{"compound": "trigonal AlBaHSn", "space_group": "P3m1, No. 156", "method": "GGA-PBEsol", "shear modulus (Hill average) [GPa]": 33.74, "Young's modulus (Hill average) [GPa]": 80.32, "elastic constant C11 [GPa]": 114.7, "elastic constant C12 [GPa]": 26.76, "elastic constant C13 [GPa]": 22.27}
{"compound": "monoclinic In2O4Sr", "space_group": "P2_1/m, No. 11", "method": "HSE", "formation energy [eV per atom]": -1.97}
{"compound": "PdInSb", "space_group": "Fmmm", "method": "vdW-DF-C09", "volume [Å³ per atom]": 21.1}
{"compound": "bcc F6S", "system": "external pressure of 2 GPa", "method": "HSE06+D3", "remark": "without LO-TO splitting", "highest zone-center phonon [cm⁻¹]": 908}
{"compound": "tetragonal Co3TaZn2", "space_group": "P4/mmm, No. 123", "method": "GGA-PBEsol", "elastic constant C13 [GPa]": 142.4, "elastic constant C33 [GPa]": 298.1, "elastic constant C44 [GPa]": 96.23, "largest spin moment on one atom [μB]": 0.150, "Poisson's ratio (Hill average)": 0.327, "longitudinal speed of sound in a polycrystal [km/s]": 5.257}
{"compound": "LuCoH6", "space_group": "R-3m", "system": "+2.25% biaxial strain in the (0001) plane", "method": "r²SCAN", "strain normal to the (0001) plane [%]": -1.133}
{"compound": "orthorhombic Ca3GeO", "space_group": "Imma, No. 74", "system": "under biaxial strain of +2.25% in the (001) plane, other dimensions fixed", "method": "HSE", "remark": "without LO-TO splitting", "highest zone-center phonon [cm⁻¹]": 361}
{"compound": "rhombohedral Se6Ti2Zr", "space_group": "R-3, No. 148", "system": "ε_biax = +3% in the (0001) plane", "method": "HSE06+D3(BJ)", "remark": "doubtful: the gap is so narrow that the bands may be crossed or inverted", "computed band gap [eV]": 0.14}
{"compound": "triclinic OsSb4Si4", "space_group": "P1, No. 1", "method": "GGA-PBEsol", "hole mass (harmonic mean over directions) [m_e]": 0.865, "shear modulus (Hill average) [GPa]": 56.71, "Young's modulus (Hill average) [GPa]": 140.7, "Poisson's ratio (Hill average)": 0.240, "longitudinal speed of sound in a polycrystal [km/s]": 5.076}
{"compound": "orthorhombic Mo2Si3Ti", "space_group": "Amm2, No. 38", "method": "HSE", "computed band gap [eV]": 0.00}
{"compound": "orthorhombic Al2PtRu", "space_group": "Pmmm, No. 47", "method": "r²SCAN", "formation energy [eV per atom]": -0.98}
{"compound": "hexagonal InO2STi4", "space_group": "P-6m2, No. 187", "method": "r²SCAN", "volume [Å³ per atom]": 13.4}
{"compound": "rhombohedral HgPb4S2Se3", "space_group": "R3m, No. 160", "method": "r²SCAN", "volume [Å³ per atom]": 35.3}
{"compound": "trigonal S3Se3Sn4Te2", "space_group": "P3m1, No. 156", "method": "r2SCAN+rVV10", "formation energy [eV per atom]": -0.38}
{"compound": "Mg3STe2", "space_group": "P-3m1", "system": "+1% biaxial strain in the (10-10) plane", "method": "r²SCAN", "energy relative to the unstrained cell [meV/atom]": 1.657, "mean in-plane stress, positive in tension [GPa]": 1.119}
{"compound": "tetragonal O8ScSi2Ta", "space_group": "I-4m2, No. 119", "method": "GGA-PBEsol", "remark": "without LO-TO splitting", "highest zone-center phonon [cm⁻¹]": 1026}
{"compound": "half-Heusler BiRhTi", "method": "vdW-DF", "remark": "without LO-TO splitting", "highest zone-center phonon [cm⁻¹]": 182}
{"compound": "SnGeSiO6", "space_group": "P312", "system": "-4.5% biaxial strain in the (0001) plane", "method": "rigid-ion Morse (force field)", "energy relative to the unstrained cell [meV/atom]": 75.16, "mean in-plane stress, positive in tension [GPa]": -28.89}
{"compound": "CuAu-ordered AlAs2Ga", "space_group": "P-4m2, No. 115", "system": "ε_biax = -0.75% in the (100) plane", "method": "GGA-PBEsol", "remark": "without LO-TO splitting", "highest zone-center phonon [cm⁻¹]": 371}
{"compound": "Sb5AsP6", "space_group": "P31m", "method": "r2SCAN+D3(BJ)", "density of states within about 0.4 eV of the Fermi level [states/eV per atom]": 0.146, "highest zone-centre vibration of the computed cell [cm⁻¹]": 373.1, "energy of mixing from AsP and SbP in the P-3m1 structure [meV/atom]": 6.339}
{"compound": "rhombohedral F6FePb", "space_group": "R-3, No. 148", "system": "lattice fixed to that of FeSnF6", "method": "PET-OMat-S (machine-learned potential)", "lowest optical phonon at the zone centre (negative if imaginary) [cm⁻¹]": 86.54}
{"compound": "Hf3S5Se", "space_group": "R3", "method": "DFT-LDA", "volume [Å³ per atom]": 21.2}
{"compound": "rhombohedral CuTi2V3", "space_group": "R-3m, No. 166", "method": "MACE-MPA-0 (machine-learned potential)", "remark": "without LO-TO splitting", "highest zone-center phonon [cm⁻¹]": 249}
{"compound": "HfRhPtAu", "space_group": "Pmmm", "method": "r²SCAN", "volume [Å³ per atom]": 16.2}